We ran PET-OMat-S (machine-learned potential) on RhAl$_3$ [#221] and found that its Hill-averaged shear modulus G$_H$ is 50.48 GPa, its modulus of elasticity (Hill average) is 135.1 GPa, its elastic constant C$_{11}$ is 207.7 GPa, its elastic constant C$_{12}$ is 104.5 GPa, its elastic constant C$_{44}$ is 49.77 GPa and its Poisson's ratio from the Hill-averaged bulk and shear moduli is 0.338. When Ga8Te2Se3S3 [P3m1] is calculated with PET-OMat-S+D3(BJ) (machine-learned potential), the Hill-averaged shear modulus G$_H$ is 18.68 GPa, the modulus of elasticity (Hill average) is 46.58 GPa, the elastic constant C$_{11}$ is 86.74 GPa, the elastic constant C$_{12}$ is 24.06 GPa, the elastic constant C$_{13}$ is 11.00 GPa and the elastic constant C$_{33}$ is 37.52 GPa. When NaNbSe2 [P63/mmc] is calculated with DFT-PBE, the Hill-averaged shear modulus G$_H$ is 39.17 GPa, the modulus of elasticity (Hill average) is 97.21 GPa, the elastic constant C$_{11}$ is 126.7 GPa, the elastic constant C$_{12}$ is 37.49 GPa and the elastic constant C$_{13}$ is 32.13 GPa. We ran PET-OMat-S (machine-learned potential) on Ti$_2$InCN$_2$ [#8] and found that its Hill-averaged shear modulus G$_H$ is 95.42 GPa and its modulus of elasticity (Hill average) is 246.6 GPa.